Simulation summary

According to r²SCAN+SOC, Mg3Y3Pd2Au(10-10) surface [#189] (19.3 Å film) has a DOS near EF (about ±0.2 eV) of 0.778 states/eV per atom.